Calculated properties

At the r²SCAN+rVV10//rev-vdW-DF2 level, Rh(CH2CHCH2)3* → Rh(CH2CHCH2)2* + CH2CHCH2* on Rh(111) precovered with 5.1 H atoms/nm² (lateral cell area: 1.57 nm²) (remark: the same calculation in rev-vdW-DF2 missed its lab check on clean surfaces' barriers; any barrier to entering the layer is left out; only an estimate, as no saddle converged; the slab's lower magnetic state isn't used) shows a transition-state energy relative to the gas-phase reactant of -1.20 eV.

At the optB88-vdW//rev-vdW-DF2 level, the reaction Ru(C6H6)(chd)* → Ru(cyclo[CCHCHCHCHCH])(chd)* + H* on Ru(0001) precovered with 3.8 NH per nm² (1.59 nm² cell, chd: 1,3-cyclohexadiene) (remark: the same calculation in rev-vdW-DF2 missed its lab check on clean surfaces' barriers; any barrier to entering the layer is left out) shows a transition-state energy relative to the gas-phase reactant of -0.30 eV.

According to rev-vdW-DF2, the reaction SiBrI3* → SiBrI2* + I* on Si-terminated tetragonal WSi2(112) (remark: this method missed its lab check) has a transition-state energy relative to the gas-phase reactant of -2.10 eV.

At the RPBE//rev-vdW-DF2 level, the reaction AlH(CH3)2* → Al(CH3)2* + H* on Al-terminated θ-CuAl2(001) precovered with 6.8 CH3 per nm² (lateral cell area: 1.46 nm²) (remark: the barrier may be too high, as the path starts above the reactants' lowest state; the surface itself rearranges; the layer rearranges into a higher form than its reference, and a lower one may exist) shows a transition-state energy relative to the gas-phase reactant of 1.28 eV and a ΔΔE_TS (covered − clean, each vs. gas phase) of 1.84 eV.

At the rev-vdW-DF2 level, the reaction N2H4* → NH2NH* + H* on Mo(110) precovered with 1.7 (Cp) per nm² (1.75 nm² cell) (remark: this method missed its lab check on clean surfaces' barriers; any barrier to entering the layer is left out) shows a transition-state energy relative to the gas-phase reactant of -0.97 eV.

At the rev-vdW-DF2 level, MoOI4(ads) → MoOI3(ads) + I(ads) on Si-terminated tetragonal MoSi2(112) (remark: this method missed its lab check) shows a transition-state energy relative to the gas-phase reactant of -3.95 eV.